Within transition-state theory on r²SCAN+rVV10, bis(ethylcyclopentadienyl)ruthenium adsorbed on a full inhibitor layer of butanal (bound by butanal → C4H7O* + ½ H2; 5.9 per nm²), less one molecule per cell, on bare Mo(110) (1.54 nm² cell) (remark: not checked against measurements; with estimated vibrations) is found to have an activation energy for molecular desorption from the Arrhenius equation at 250 °C of 0.59 eV, a log10 of the pre-exponential for desorption of the adsorbed molecule without reaction, in s⁻¹, at 250 °C of 18.2, a log10(k$_{des}$/s⁻¹) for molecular desorption at 150 °C of 11.2 and a log10(k$_{des}$/s⁻¹) for molecular desorption at 250 °C of 12.6.

Within rev-vdW-DF2//r²SCAN+rVV10, phenylphosphonic acid adsorbed on Ru(0001) (clean surface) (1.01 nm² periodic slab model) (remark: this method missed its lab check on desorption) is found to have a molecular ΔE$_{ads}$ (negative for binding) of -3.30 eV.

Within HSE06-D3(BJ)//r²SCAN+rVV10, the reaction CH3Cl(g) → CH3* + Cl* (dissociative adsorption; CH3 goes to the C atom and Cl to the Si atom) at an atom of a step's edge and a top atom bonded to it (bare C and bare Si) on otherwise hydrogen-covered (0001) face of 4H-SiC with bilayer steps (2.62 nm² simulation cell) (remark: r2SCAN+rVV10 missed its lab check on barriers) is found to have an activation energy from the adsorbed state of 1.04 eV, an energy of the transition state above the separated reactants of 0.15 eV and a barrier for the reverse reaction of 4.02 eV.

initially bare Si(100), with buckled dimers (p(2×2)), after adsorbing 6.8 Br per nm² (1.18 nm² cell) was studied in r²SCAN+rVV10, where its Q$_{Bader}$ (mean, before modification) of surface Si that ends up bonded to 1 added Br equals -0.01 e, its average Bader charge on surface Si atoms with 1 added Br, after surface modification equals 0.64 e, its average initial length of the Si–Si back bonds left unbroken by the modification, for surface Si atoms that bond to 1 added Br equals 2.352 angstrom and its ⟨d(Si–Si)⟩ of the intact back bonds after modification for surface Si bonded to 1 of the added Br atoms equals 2.375 angstrom.

One HF molecule in SiO$_{2}$ in non-crystalline form (transition state with closest guest–host pair H···O at 2.42 Å, in one cell's bottleneck, bounded by a ring of 10 Si plus 10 O and centred 2.52 Å from the nearest atom of the glass without the guest) was studied in r²SCAN+rVV10 (remark: a learned potential made the glass; a lower path may be missing), where its highest harmonic frequency from the guest-only partial Hessian equals 4010 cm-1, its 2nd highest harmonic eigenfrequency of the guest with the glass immobilised equals 220 cm-1, its 3rd highest harmonic frequency of the guest (host atoms fixed) equals 190 cm-1, its 4th highest harmonic vibrational wavenumber of the guest in the rigid glass equals 100 cm-1 and its 5th highest harmonic vibrational wavenumber of the guest in the rigid glass equals 40 cm-1.

aqueous [Fe(C4H5NO4)(H2O)3]⁺ (octahedral, sextet, ligand bound by 1 amine N and 2 carboxyl O; ligand, in any protonation state: iminodiacetate) was studied in B3LYP-D4/C-PCM with 12 explicit outer waters, where its mean coordination bond length ⟨Fe–O(carboxyl)⟩ equals 1.976 angstrom, its ⟨r(Fe–N_amine)⟩ equals 2.211 angstrom, its mean bond length ⟨Fe–O$_{w}$⟩ equals 2.054 angstrom, its no. of H-bonds donated to outer H₂O equals 6 and its number of solute–outer water hydrogen bonds with the solute as acceptor equals 3.

SiF$_{3}$N(CH$_{3}$)$_{2}$ on Ni-terminated δ-Ni$_{2}$Si(100), axes b < a < c was studied in optB88-vdW//rev-vdW-DF2 (remark: the same calculation in rev-vdW-DF2 missed its lab check), where its adsorption energy E$_{ads}$ (negative = bound) equals -1.18 eV and its formation energy relative to CH$_{4}$(g), NH$_{3}$(g), SiH$_{4}$(g), HF(g) and H$_{2}$(g) equals -3.96 eV.

one Ir atom adsorbed on the Rh(111) slab with an applied equibiaxial tensile strain of 3% was studied in transition-state theory on r²SCAN+rVV10 with PBEsol's prefactor (remark: not checked against measurements; functionals disagree on its spin; the slab's magnetism may be an artefact), where its k$_{hop}$ per path along the easiest direction (T = 25 °C) equals 1.6e+08 s⁻¹, its k$_{hop}$ per path along the easiest direction (T = 100 °C) equals 1.2e+09 s⁻¹, its k$_{hop}$ per path along the easiest direction (T = 250 °C) equals 1.1e+10 s⁻¹ and its k$_{hop}$ per path along the easiest direction (T = 400 °C) equals 4e+10 s⁻¹.

Within DFT (r2SCAN), (O$_{2}$)_i in a-InZnO (In:Zn = 1:5) (at a site beside a void where it rests at charge 0 as a triplet O2 molecule, with O bonded to Zn at 2.35 Å, Zn at 2.46 Å, and O bonded to Zn at 2.43 Å) (remark: a learned potential made the glass; not checked against measurements, and a related check on crystals missed; one site in one model) is found to have an effective correlation energy U_eff of 0.18 eV.

a 2-atom Ru cluster on bare GaN(10-10) (lowest form found, unreacted with the surface) was studied in HSE06+D3(BJ)//r²SCAN+rVV10 (remark: the same calculation in r2SCAN+rVV10 missed its lab check), where its energy gain per atom on clustering of isolated adatoms (positive if clustering is favourable) equals 0.91 eV, its energy to remove one atom from the cluster as an isolated adatom equals 1.81 eV and its E$_{b}$/n relative to isolated gas-phase atoms (positive = bound) equals 3.67 eV.

Si-O bond breaking by H$_{2}$SO$_{4}$(aq) in SiO$_{2}$ modeled as a Si(OH)$_{2}$F-OSi(OH)$_{3}$ cluster (reactants plus 3 explicit H2O, preformed etchant complex conc. 1 M, associative mechanism) was studied in ωB97M-V/C-PCM//B3LYP-D4 (remark: this method missed its lab check), where its complexation free energy at 25 °C (reactant complex minus separated reactants) equals 1.1 kJ/mol, its Gibbs free energy at 25 °C of adduct intermediate Int1 referenced to the infinitely separated reactants equals 53.1 kJ/mol, its relative Gibbs energy of TS2 (hydrogen transfer, 25 °C, separated reactants as zero) equals 71.7 kJ/mol, its G(INT2, adduct) − G(separated reactants) at 25 °C equals 63.0 kJ/mol, its ΔG‡ for Si-O bond cleavage via TS3 measured from the separated reactants at 25 °C equals 62.4 kJ/mol and its Gibbs free energy of the product complex relative to the separated reactants at 25 °C equals 36.0 kJ/mol.

a 5-atom W cluster on hydroxylated α-Al2O3(0001), with 15.3 bridging OH per nm² (unreacted with the surface) was studied in rev-vdW-DF2 (remark: the same calculation in r2SCAN+rVV10 missed its lab check; may include a change of the surface itself; rests on an intact structure that is metastable against reacting with the surface), where its energy of the heaped or upright form less the flat-lying form equals -4.36 eV.

oxygen vacancy near the Si$_{4}$O$_{5}$N$_{2}$/Si(001) interface (0.8 Å into the amorphous Si4O5N2 from interface 1, total charge 0, reaction: among the atoms of Si-Si + H2, a step that breaks H-H and forms Si-H and Si-H) was studied in HISS (remark: one path at one site in one model; a more direct path may be much lower; not checked against measurements), where its E$_{a}$,fwd equals 0.73 eV and its reverse energy barrier equals 3.24 eV.

Carbon in an interstitial position in beta-Si$_{3}$N$_{4}$ (net magnetization 1 μB (q = +1), 2 μB (q = 0), metastable geometry for q = +1) was studied in HISS (remark: one vibration describes it poorly; such values missed their lab check), where its accepting-mode phonon energy ħΩ for charge state +1, along the +1/0 configuration coordinate equals 100 meV, its dimensionless Huang–Rhys coupling constant S for the defect relaxing in charge state 0 from its charge +1 geometry equals 35 and its accepting-mode phonon energy ħΩ for charge state 0, along the +1/0 configuration coordinate equals 77 meV.

GaN in the flat-layer P6_3/mmc-type hexagonal structure (planarity imposed), 6.25% of cation sites occupied by B (cell and ions relaxed to zero stress, single Ga$_{45}$B$_{3}$N$_{48}$ SQS cell) was studied in DFT (LDA) (remark: not checked against measurements), where its a equals 3.208 angstrom and its c-axis length equals 4.849 angstrom.

the first transition state in the aqueous cleavage of the Si-N bond of Si(NHSiH3)(OH)2-NHSiH3 (a cluster model of silicon nitride) by HF (3 further explicit waters, etchant at 1 mol/L, associative path; at this point: Si-F forms) was studied in B3LYP-D4/C-PCM, where its Si–N_LG distance (LG: leaving group) equals 1.691 angstrom, its magnitude of the imaginary vibrational frequency equals 127 cm-1, its silicon–fluorine separation along the forming bond equals 2.421 angstrom and its bond angle between the attacking and departing groups equals 80 degrees.